DFT results

Task: estimate the PBEsol on HSE06 geometries result for a silver-for-silicon substitution in 3C-silicon carbide (3C polytype, charge +1, spin 1, about C3v symmetry, nucleus: C with 4 Si at 1.89 Å, 2.92 Å from the atom with the most spin, mean of 3 alike).
Answer: isotropic ¹³C hyperfine coupling a 3.16 MHz, axial ¹³C hyperfine coupling b (A∥ = a + 2b) 1.55 MHz and net spin on the atom (in its Voronoi cell) 0.027 electrons